DFT results

orthorhombic In<sub>3</sub>Al<sub>2</sub>P<sub>4</sub>As (Imm2); PET-OMAD-S (machine-learned potential); polycrystalline shear modulus in the Voigt-Reuss-Hill approximation 32.59 GPa; VRH Young's modulus 84.52 GPa; Voigt-Reuss-Hill Poisson ratio ν<sub>VRH</sub> 0.297; empirical Vickers hardness estimate 4.921 GPa; polycrystalline P-wave velocity 5.200 km/s; S-wave velocity of the polycrystalline material 2.795 km/s